Computed values

At the r²SCAN level, AgIr on amorphous Al2O3 (remark: a learned potential made the glass) shows a Φ_m,vac (separated metal slab) of 4.12 eV and a work per unit area to separate the interface without relaxation of 0.694 J/m^2.
At the r²SCAN level, the Re3Ta/amorphous HfSiO4 interface (remark: a learned potential made the glass) shows a Φ_m,vac (separated metal slab) of 4.03 eV and a work per unit area to separate the interface without relaxation of 2.02 J/m^2.
At the r²SCAN level, the HfZr/amorphous HfO2 interface (remark: a learned potential made the glass) shows a Φ_m,vac (separated metal slab) of 3.45 eV and a work per unit area to separate the interface without relaxation of 4.10 J/m^2.
At the r²SCAN level, the Zr3Hf/amorphous ZrO2 interface (remark: a learned potential made the glass) shows a Φ_m,vac (separated metal slab) of 3.51 eV and a work per unit area to separate the interface without relaxation of 4.22 J/m^2.